Calculated properties

- triclinic Ba<sub>2</sub>Cu<sub>2</sub>O<sub>3</sub> (P-1): MACE-MPA-0+D3(BJ) (machine-learned potential) volume 21.2 Å³/atom
- monoclinic AgAs<sub>2</sub>(001) (P2<sub>1</sub>/c), 11.6 Å film: DFT-HSE06 (remark: doubtful: it includes the strain energy of another functional's geometry) surface energy 0.79 J/m2
- monoclinic K<sub>2</sub>CaBr<sub>4</sub> (C2/m): DFT-PBEsol (remark: doubtful) hole mass (harmonic mean over directions) 1.865 m_e
- ferroelectric LiTaO3 (R3c), Sc substituting for Ta, 1 in 14: DFT-HSE06 lattice constant a 5.138 Å, lattice constant c 13.91 Å, mean distance from the doped site to its 6 nearest neighbours 2.070 Å, change in volume per atom 0.855 %